First-principles data

1. Si substituting for Co at the coincidence interface of B20 CoSi(001) with TiN(001), one antisite atom per 0.77 nm², matched at 4:9 surface cells, rotated by 0°, TiN strained by -2.4% and -2.4%: r²SCAN (remark: this method missed its lab check; an idealized interface, with no sites tried inside the TiN; the host has moments that may be an artifact; the interface was relaxed in a higher electronic state) Rice–Wang change in the work of separation per antisite atom on the TiN fracture surface (negative if embrittling) 0.58 eV, change in the ideal work of separation per unit area, antisite on the TiN fracture surface 0.12 J/m²
2. Al-site Ni at the commensurate NiAl(110)/TaN(0001) heterointerface, with TaN in the WC structure type and Ta-terminated, one antisite atom per 1.51 nm², matched at 13:20 surface cells, rotated by 16.1°, TaN strained by 1.5% and -0.6%: PBEsol (remark: the same calculation in r2SCAN missed its lab check; an idealized interface, with no sites tried inside the TaN; the conductor would break within itself first) Rice–Wang change in the work of separation per antisite atom on the NiAl fracture surface (negative if embrittling) 0.90 eV
3. Co substituting for Si at the Σ11 (113)[1-10] symmetric tilt grain boundary in fluorite CoSi2, one antisite atom per 0.94 nm²: r²SCAN (remark: not checked against measurements; the host has moments that may be an artifact; the fracture surfaces are metastable) Rice-Wang embrittlement energy per antisite atom, negative if embrittling, antisite atom left where cleavage leaves it 0.59 eV, change in the work of separation per area (antisite atom left where the cleavage finds it) 0.10 J/m², free-surface segregation energy from a substitutional site in bulk CoSi2 (negative if bound) (antisite atom left where the cleavage finds it) -0.31 eV
4. Al substituting for Ru at the Σ3 (111)[1-10] symmetric tilt grain boundary in RuAl with the CsCl structure, one antisite atom per 0.62 nm²: RPBE (remark: not checked against measurements; the fracture surfaces are metastable) Rice-Wang change in reversible work of separation per antisite atom (negative if embrittling), antisite atom at its energetically preferred site on either cleaved surface -1.74 eV
5. Si substituting for Co at the coincidence interface of B20 CoSi(001) with Ru(0001), one antisite atom per 0.96 nm², matched at 5:15 surface cells, rotated by 11.6°, Ru strained by 2.5% and -1.4%: PBEsol (remark: the same calculation in r2SCAN missed its lab check; an idealized interface, with no sites tried inside the Ru; the interface was relaxed in a higher electronic state; the conductor would break within itself first) Rice–Wang change in the work of separation per antisite atom on the CoSi fracture surface (negative if embrittling) 0.01 eV
6. Si substituting for Ni at the metastable form of the coincidence interface of Si-terminated NiSi2(111) with N-terminated TiN(111), one antisite atom per 0.88 nm², matched at 7:12 surface cells, rotated by 10.9°, TiN strained by -2.8% and -2.8%: RPBE (remark: the same calculation in r2SCAN missed its lab check; an idealized interface, with no sites tried inside the TiN; the clean interface may be only metastable; the conductor would break within itself first; the fracture surfaces are metastable) Rice–Wang change in the work of separation per antisite atom on the TiN fracture surface (negative if embrittling) -0.78 eV
7. Si substituting for Ti at the coincidence interface of C54 TiSi2(001) with bcc Ta(110), one antisite atom per 1.18 nm², matched at 6:15 surface cells, rotated by 10.7°, Ta strained by 1.6% and 0.2%, with a the shortest axis and c the longest: PBEsol (remark: the same calculation in r2SCAN missed its lab check; an idealized interface, with no sites tried inside the Ta; the conductor would break within itself first) Rice-Wang change in the work of separation per antisite atom, antisite on the Ta fracture surface (negative if embrittling) -0.60 eV
8. Rh substituting for Al at the Σ3 (111)[1-10] symmetric tilt grain boundary in RhAl with the CsCl structure, one antisite atom per 0.61 nm²: r²SCAN (remark: not checked against measurements; the fracture surfaces are metastable) Rice-Wang embrittlement energy per antisite atom, negative if embrittling, antisite atom left where cleavage leaves it 0.28 eV, change in the work of separation per area (antisite atom left where the cleavage finds it) 0.07 J/m², free-surface segregation energy from a substitutional site in bulk RhAl (negative if bound) (antisite atom left where the cleavage finds it) -0.22 eV